Simulation summary

We ran r²SCAN on r²SCAN+rVV10 geometries on a free-standing (001) slab of polar orthorhombic (Pca21) Hf0.5Zr0.5O2 with 6 cation layers (polar axis c, Hf and Zr in alternate planes, at +1.5% biaxial strain, with 1 × (OH⁻ added on the positive face and H⁺ added on the negative face) per 27 Å² cell) (remark: not checked against measurements) and found that its E_surf (mean of both faces, relative to the equally strained crystal and free H2O at 0 K) is 1.26 J/m², its energy relative to the bulk monoclinic (P21/c) phase without strain and free H2O at 0 K is 427.9 meV per cation and its bulk energy difference ΔE (equally strained parent crystal minus unstrained monoclinic P21/c) is 70.0 meV per cation.